Calculated properties

With DFT-r2SCAN, we obtain for Cu2Mg(PO4)2 in P1 a calculated bandgap of 1.38 eV.